Calculated properties

Calculations on a Zn atom (bonded to 4 O; to 5 O without the defect; 2.37 Å from the defect) at an O vacancy (charge 0; the missing O was bonded to 2 In, 1 Ga and 1 Zn; nearest metals In at 1.9 Å, Ga at 2.2 Å, Zn at 2.4 Å, In at 2.8 Å and Ga at 3.5 Å) in a-In–Ga–Zn–O with cation ratio In:Ga:Zn = 2:3:1 with HSE06 on r2SCAN geometries (remark: such values missed their lab check; a learned potential made the glass) yield a ⁶⁷Zn quadrupolar coupling constant C_Q of 32.4 MHz. With binary-encounter-Bethe (BEB) theory on G0W0 levels//ωB97X-D3(BJ), we obtain for gaseous Co(CO)(NO)(SMe2) (name: carbonyl(dimethyl sulfide)(nitrosyl)cobalt) (remark: not checked against measurements; spin-contaminated) an electron-impact ionisation rate coefficient for Maxwellian electrons at kT = 2 eV of 8.9e-16 m³/s, an electron-impact ionisation rate coefficient for Maxwellian electrons at kT = 3 eV of 5.2e-15 m³/s, an electron-impact ionisation rate coefficient for Maxwellian electrons at kT = 5 eV of 2.8e-14 m³/s and an electron-impact ionisation rate coefficient for Maxwellian electrons at kT = 10 eV of 1.4e-13 m³/s. With GGA-PBEsol, we obtain for tetragonal P42/nmc HfO₂ with La substituting 6.25% of the cation sites and charge-compensating vacancies on 1.56% of the O sites (lattice-matched to the polar phase's (001) plane under 0% biaxial strain, own minimum-energy orientation, cation disorder from a single Hf₃₀La₂O₆₃ SQS) (remark: the same calculation in r2SCAN+rVV10 missed its lab check; the tetragonal cell is distorted, and is tetragonal only on average) a mean static relative permittivity at constant strain of 27.6, an out-of-plane static dielectric constant at fixed strain, with the fourfold axis along the film normal of 25.7, a minimum principal value of the static relative permittivity tensor at fixed strain of 24.9, a middle eigenvalue of the static dielectric tensor at fixed strain of 25.4 and a highest principal component of the static clamped-strain permittivity of 32.5. With HSE06 ΔSCF on r2SCAN+rVV10 geometries, we obtain for a C atom (in C4H13N2Si; bonded to 3 H and N; C-N 1.50 Å; one of 2 alike) of the adsorbed product of the step O-H* + SiH(NMe2)3 → O-SiH(NMe2)2* + HNMe2 on chlorinated α-Al₂O₃(0001) surface with 5.1 nm⁻² terminal Cl and 5.1 nm⁻² bridging OH (coverage 0.73 × 10¹⁴ cm⁻²) (remark: not checked against measurements; the product may have lower forms) a C 1s core-level shift (CLS) referenced to C with 3 H and one N as bonded neighbors in the free tris(dimethylamino)silane (3DMAS) molecule of 1.42 eV.